Calculated properties

We ran LAK on AgAl5 intermetallic [C2/m, no. 12] and found that its near-Fermi-level density of states (DOS, window half-width ≈ 0.2 eV) is 0.317 states/eV per atom.